the reaction HCOOH* + F* → HCOO* + HF* on Ir(111) was studied in rev-vdW-DF2, where its dTS(O-H), breaking bond equals 1.32 Å, its forming H-F bond distance at the TS equals 1.06 Å, its magnitude of the imaginary frequency at the transition state in the rigid-slab approximation equals 124 cm-1, its Bader charge on the adsorbate in the transition state (net) equals -0.57 e and its zero-point energy correction to the forward activation energy equals -0.05 eV.
the reaction acac* + H2O* → Hacac* + OH* on Ru(0001) (Hacac: acetylacetone (enol), acac: acetylacetonate) was studied in rev-vdW-DF2, where its dTS(O-H), breaking bond equals 1.17 Å, its forming O-H bond distance at the TS equals 1.26 Å, its magnitude of the imaginary frequency at the transition state in the rigid-slab approximation equals 477 cm-1, its Bader charge on the adsorbate in the transition state (net) equals -1.04 e and its zero-point energy correction to the forward activation energy equals -0.10 eV.
Within rev-vdW-DF2, the reaction CH3OH* → CH3O* + H* on Mo(110) precovered with 2.3 (Cp) per nm² (1.75 nm² cell) (remark: the barrier may be too high, as the path starts above the reactants' lowest state) is found to have a dTS(O-H), breaking bond of 1.17 Å, a magnitude of the imaginary frequency at the transition state in the rigid-slab approximation of 996 cm-1, a Bader charge on the adsorbate in the transition state (net) of -0.34 e and a zero-point energy correction to the forward activation energy of -0.18 eV.
the surface reaction Me-amd(ads) + CH3CH2OH(ads) → HMe-amd(ads) + CH3CH2O(ads) on Rh(111) (HMe-amd: N,N'-dimethylacetamidine, Me-amd: N,N'-dimethylacetamidinate) was studied in rev-vdW-DF2, where its dTS(O-H), breaking bond equals 1.18 Å, its forming N-H bond distance at the TS equals 1.35 Å, its magnitude of the imaginary frequency at the transition state in the rigid-slab approximation equals 832 cm-1, its Bader charge on the adsorbate in the transition state (net) equals -0.56 e and its zero-point energy correction to the forward activation energy equals -0.13 eV.
the dissociation of adsorbed CH3CH(CH3)OH into adsorbed CH3CH(CH3)O and adsorbed H on the Si-terminated (021) surface of C49-TiSi2 (indexed with a < c < b) was studied in rev-vdW-DF2, where its dTS(O-H), breaking bond equals 1.30 Å, its magnitude of the imaginary frequency at the transition state in the rigid-slab approximation equals 1384 cm-1, its Bader charge on the adsorbate in the transition state (net) equals -0.45 e and its zero-point energy correction to the forward activation energy equals -0.18 eV.
the reaction H2O* → OH* + H* on Ni(111) was studied in rev-vdW-DF2, where its dTS(O-H), breaking bond equals 1.53 Å, its magnitude of the imaginary frequency at the transition state in the rigid-slab approximation equals 862 cm-1, its Bader charge on the adsorbate in the transition state (net) equals -0.39 e and its zero-point energy correction to the forward activation energy equals -0.20 eV.
Within rev-vdW-DF2, the reaction CH3OH* → CH3O* + H* on Si-terminated Mo5Si3(110) is found to have a dTS(O-H), breaking bond of 1.25 Å, a magnitude of the imaginary frequency at the transition state in the rigid-slab approximation of 1373 cm-1, a Bader charge on the adsorbate in the transition state (net) of -0.33 e and a zero-point energy correction to the forward activation energy of -0.18 eV.
the conversion of adsorbed CH3CH2OH and adsorbed chlorine into adsorbed CH3CH2O and adsorbed HCl on W(110) was studied in rev-vdW-DF2 (remark: a lower path, on which other bonds change too, may exist), where its dTS(O-H), breaking bond equals 3.95 Å, its forming H-Cl bond distance at the TS equals 1.31 Å, its magnitude of the imaginary frequency at the transition state in the rigid-slab approximation equals 114 cm-1, its Bader charge on the adsorbate in the transition state (net) equals -0.52 e and its zero-point energy correction to the forward activation energy equals -0.14 eV.
the reaction iPr-amd* + CH3CH2OH* → HiPr-amd* + CH3CH2O* on Cu(111) (HiPr-amd: N,N'-diisopropylacetamidine, iPr-amd: N,N'-diisopropylacetamidinate) was studied in rev-vdW-DF2, where its dTS(O-H), breaking bond equals 1.21 Å, its forming N-H bond distance at the TS equals 1.29 Å, its magnitude of the imaginary frequency at the transition state in the rigid-slab approximation equals 721 cm-1, its Bader charge on the adsorbate in the transition state (net) equals -0.54 e and its zero-point energy correction to the forward activation energy equals -0.10 eV.
the reaction Hacac* → acac* + H* on Si-terminated MnP-type RhSi(011) (axes b < a < c) (Hacac: acetylacetone (enol), acac: acetylacetonate) was studied in rev-vdW-DF2 (remark: the barrier may be too low, as DFT didn't follow the whole path), where its dTS(O-H), breaking bond equals 1.37 Å, its magnitude of the imaginary frequency at the transition state in the rigid-slab approximation equals 566 cm-1, its Bader charge on the adsorbate in the transition state (net) equals -1.16 e and its zero-point energy correction to the forward activation energy equals -0.17 eV.
Within rev-vdW-DF2, loss of one H atom from adsorbed H2O to the surface, forming OH* and H*, on Si-terminated Mo3Si(110) is found to have a dTS(O-H), breaking bond of 1.34 Å, a magnitude of the imaginary frequency at the transition state in the rigid-slab approximation of 1341 cm-1, a Bader charge on the adsorbate in the transition state (net) of -0.54 e and a zero-point energy correction to the forward activation energy of -0.20 eV.
COOH_ads → CO2_ads + H_ads on silicon-terminated tetragonal MoSi2(112) was studied in rev-vdW-DF2, where its dTS(O-H), breaking bond equals 1.28 Å, its magnitude of the imaginary frequency at the transition state in the rigid-slab approximation equals 1226 cm-1, its Bader charge on the adsorbate in the transition state (net) equals -1.07 e and its zero-point energy correction to the forward activation energy equals -0.15 eV.
the decomposition of the OH adsorbate to H and O adatoms on aluminum-terminated Al3Ti(110) was studied in rev-vdW-DF2, where its dTS(O-H), breaking bond equals 1.34 Å, its magnitude of the imaginary frequency at the transition state in the rigid-slab approximation equals 1394 cm-1, its Bader charge on the adsorbate in the transition state (net) equals -1.50 e and its zero-point energy correction to the forward activation energy equals -0.18 eV.
the reaction OH* → H* + O* on Al/Ir-terminated IrAl(110) was studied in rev-vdW-DF2, where its dTS(O-H), breaking bond equals 1.40 Å, its magnitude of the imaginary frequency at the transition state in the rigid-slab approximation equals 1244 cm-1, its Bader charge on the adsorbate in the transition state (net) equals -1.10 e and its zero-point energy correction to the forward activation energy equals -0.14 eV.
Within rev-vdW-DF2, the Langmuir–Hinshelwood step acac(a) + CH3CH2OH(a) → Hacac(a) + CH3CH2O(a) over Co(0001) (Hacac: acetylacetone (enol), acac: acetylacetonate) is found to have a dTS(O-H), breaking bond of 1.16 Å, a forming O-H bond distance at the TS of 1.26 Å, a magnitude of the imaginary frequency at the transition state in the rigid-slab approximation of 387 cm-1, a Bader charge on the adsorbate in the transition state (net) of -1.25 e and a zero-point energy correction to the forward activation energy of -0.12 eV.
Within rev-vdW-DF2, the reaction MoO(OH)Br2* → MoO2Br2* + H* on Mo/N-terminated β-Mo2N(001) is found to have a dTS(O-H), breaking bond of 1.31 Å, a magnitude of the imaginary frequency at the transition state in the rigid-slab approximation of 1422 cm-1, a Bader charge on the adsorbate in the transition state (net) of -1.14 e and a zero-point energy correction to the forward activation energy of -0.14 eV.